Computed values

[WC] BaCaCdSb2 (Cmc21), (100) surface, 7.1 Å film (remark: doubtful: it includes the strain energy of another functional's geometry): surface energy σ = 0.81 J/m²